Simulation summary

r²SCAN+rVV10 predicts that tetragonal (P42/nmc) ZrO2 (clamped to the polar phase's (111) plane at -2% biaxial strain, in its own lowest orientation) (remark: this method missed its lab check) has a relative energy with respect to the ferroelectric Pca2_1 film of 8.3 meV per formula unit.
CCSD(T)//ωB97X-D3(BJ) gives the gas-phase dissociation nBu → CH3CH2CH2CH + H (parent molecule: butyl radical) (remark: not checked against measurements; a ground state's spin is unsure) a BDE at 0 K of 4.58 eV.